{"formula": "TlHg₂Br₅", "sg": "No. 63", "xc": "r²SCAN+rVV10", "energy of formation [eV/atom]": -0.62}
{"formula": "Ba2PdAmO6", "sg": "Fm-3m", "xc": "r2SCAN meta-GGA", "energy of formation [eV/atom]": -2.37}
{"formula": "MnRhSb6", "sg": "C2/m", "xc": "r²SCAN+rVV10", "energy of formation [eV/atom]": -0.24}
{"formula": "TiV₆Cr₂", "sg": "No. 12", "xc": "r2SCAN meta-GGA", "energy of formation [eV/atom]": 0.04}
{"formula": "CaCoTeO₅", "sg": "No. 15", "xc": "r²SCAN+U", "energy of formation [eV/atom]": -1.87}
{"formula": "Pd5Cu4In", "sg": "P4/mmm", "xc": "r2SCAN meta-GGA", "energy of formation [eV/atom]": -0.23}
{"formula": "NaPuO(PO₄)", "sg": "No. 15", "xc": "r2SCAN meta-GGA", "energy of formation [eV/atom]": -2.83}
{"formula": "Y₁₂Cu₆Bi", "sg": "No. 204", "xc": "r2SCAN meta-GGA", "energy of formation [eV/atom]": -0.25}